Calculated properties

a-InGaO (In:Ga = 1:5), 60 Ga atoms, defect-free, quenched sample 6 by r²SCAN (remark: not checked against measurements; a learned potential made the glass) -> mean initial-state Ga 1s BE shift of the 41 atoms with 4 O nearest neighbors (vs. the overall Ga mean) -0.02 eV, mean initial-state Ga 1s BE shift of the 19 atoms with 5 O nearest neighbors (vs. the overall Ga mean) 0.05 eV